At the DFT (PBEsol) level, PdMg5Yb (space group Cmcm, orthorhombic) shows a volume of 21.9 Å³ per atom.